First-principles data

Formula  Case  Theory  Remark  Result
amorphous SiO2 with 4.1 OH per 100 Å² of surface  tricarbonyl(trimethylenemethane)ruthenium adsorbed on a full inhibitor layer of (3-aminopropyl)triethoxysilane (bound by APTES + H* → SiC7H18NO2* + C2H6O; 1.4 per nm²), 1.45 nm² of surface per supercell  transition-state theory on rev-vdW-DF2//r²SCAN+rVV10  not checked against measurements; one patch of a glass that a learned potential made; the slab has a lower form; with estimated vibrations  log10 of the molecular desorption rate constant in s⁻¹ at 150 °C 12.4
bare Ru(0001)  trichloro(cyclopentadienyl)hafnium adsorbed on a full inhibitor layer of butanethiol (bound by BuSH → C4H9S* + ½ H2; 5.7 per nm²), less one molecule per cell,, 1.57 nm² cell  transition-state theory on optB88-vdW//r²SCAN+rVV10  not checked against measurements; with estimated vibrations  log10 of the molecular desorption rate constant in s⁻¹ at 150 °C 10.4; log10 of the molecular desorption rate constant in s⁻¹ at 250 °C 11.9; log10 of the molecular desorption rate constant in s⁻¹ at 350 °C 12.8
bare W(110)  Mo(CO)6 adsorbed on a full inhibitor layer of trimethylamine (bound by NMe3 → C3H8N* + ½ H2; 3.4 per nm²), less one molecule per cell,, 1.48 nm² cell  transition-state theory on optB88-vdW//r²SCAN+rVV10  not checked against measurements; with estimated vibrations  log10 of the molecular desorption rate constant in s⁻¹ at 150 °C 10.9; log10 of the molecular desorption rate constant in s⁻¹ at 250 °C 12.5